Formula & System & Method & Remark & Result \\
\hline
a-InGaZnO4 cooled at a rate of 270 × 10¹² K/s & O atom (bonded to 1 In, 1 Ga and 1 Zn; 2.61 Å from the defect) at interstitial H (charge -1; as H on metal; nearest metals Ga at 1.7 Å, Zn at 1.8 Å, Zn at 2.6 Å, In at 3.0 Å and Ga at 3.1 Å) & DFT (r2SCAN) & such values missed their lab check; a learned potential made the glass; usually not the lowest form at this charge & quadrupole coupling C_Q of ¹⁷O 5.24 MHz; field-gradient asymmetry η 0.11 \\
amorphous phase of SiO2 & one Ne atom, diffusion bottleneck of a single cell, in an Si9O9 ring, centered 2.22 Å from the closest atom of the guest-free glass, closest contact d(Ne–O) = 2.41 Å & r²SCAN+rVV10 & a learned potential made the glass & length of the hop over the barrier 4.8 Å; largest net move of an atom of the glass in the hop over the barrier 0.1 Å; barrier of that single hop from its shallower side (at coarser settings) 0.41 eV; barrier of that single hop from its deeper side (at coarser settings) 0.42 eV \\
a rearranged form of amorphous HfO2 with F, after replacing 2.5 O per nm² by 2 F each & 1.20 nm² cell & r²SCAN+rVV10 & a rebuilt layer, which a real surface needn't reach; one patch of a glass that a learned potential made; the slab may be too thin & shift of the vacuum level from the unmodified surface (against the potential deep in the slab) 0.43 eV \\
Pd_2 cluster on Si(111):H with each top-layer Si atom bonded to one H & lowest-energy structure found, surface reactions included & rev-vdW-DF2 & the same calculation in r2SCAN+rVV10 missed its lab check; it reacts with the surface, and a lower structure may well be missing & binding energy per atom against isolated adatoms (positive if bound) 0.16 eV; energy per atom relative to the bulk metal 0.83 eV; binding energy per atom against free atoms (positive if bound) 3.19 eV \\